Simulation summary

- orthorhombic Y<sub>5</sub>ZnBi<sub>2</sub> (space group Pnma): r2SCAN+rVV10 site moments (Zn) -0.05 μB
- cubic Na<sub>2</sub>SiH<sub>6</sub> (space group Fm-3m): r2SCAN shifted to the HSE06 gap refractive index at long wavelengths 1.74, electronic permittivity 3.03, refractive index at 589 nm 1.78, onset of direct absorption at 1 per μm 4.41 eV, computed onset above band gap 1.88 eV, onset of direct absorption at 10 per μm 6.57 eV
- Sc3NbCo4 (space group I4/mmm): DFT (r2SCAN) reflectance (450 nm) 53 %, reflectance (550 nm) 51 %, reflectance (633 nm) 48 %, reflectance (650 nm) 48 %
- tetragonal Au<sub>5</sub>SiSb (space group P4/mmm): DFT (r2SCAN) width of hyperbolic range 0.00 eV, mean interband ε2 from 800 to 2500 nm 41
- Tl3Bi3NpS8 (space group R-3m): hybrid DFT (HSE06) computed band gap 1.2 eV
- tetragonal MnNi<sub>5</sub>As (space group P4/mmm): DFT (r2SCAN) absorption of a small sphere in water (400 to 700 nm) 15 μm²/μm³, absorption of a small sphere in water (700 to 1350 nm) 3.9 μm²/μm³
- tetragonal Sr<sub>2</sub>Ca<sub>2</sub>Bi<sub>2</sub>S (space group I4/mmm): r2SCAN+rVV10 shifted to the HSE06 gap computed onset above band gap 0.11 eV, onset of direct absorption at 10 per μm 1.68 eV, direct absorption at 589 nm 21 per μm, efficiency of an ideal solar cell 0.5 μm thick by direct absorption 30.5 %
- tetragonal Tl<sub>5</sub>IF<sub>8</sub> (space group I-4): DFT (r2SCAN) mean Bader basin volume (Tl) 29.6 Å³, mean Bader basin volume (I) 25.1 Å³, mean Bader basin volume (F) 15.7 Å³
- Tl2Ag5F12 (space group P-1): r2SCAN shifted to the HSE06 gap computed onset above band gap 0.21 eV, onset of direct absorption at 10 per μm 2.08 eV, efficiency of an ideal solar cell 0.5 μm thick by direct absorption 20.4 %
- rhombohedral Sc<sub>4</sub>Au<sub>3</sub>Zn (space group R-3m): DFT (r2SCAN) resistivity times mean free path along worst axis 14.8 ×10⁻¹⁶ Ω m²
- orthorhombic C<sub>6</sub>H<sub>8</sub>BKN<sub>4</sub> (space group Cmc2<sub>1</sub>): r2SCAN+rVV10 shifted to the HSE06 gap refractive index at long wavelengths 1.68, electronic permittivity 2.82, refractive index at 589 nm 1.71, birefringence at long wavelengths 0.038, birefringence at 589 nm 0.040, Abbe number 36
- trigonal Sc<sub>3</sub>Ni<sub>2</sub> (space group P-3m1): DFT (r2SCAN) computed band gap 0.0 eV